## ordered Zr₀.₅Ti₀.₅Si (#11)
rVV10 results
remark: doubtful: it includes the strain energy of another functional's geometry
E_f: -0.71 eV atom⁻¹

## SrCu2Sb2 (P4/nmm)
MACE-MPA-0 (machine-learned potential) results
E_f: -0.44 eV atom⁻¹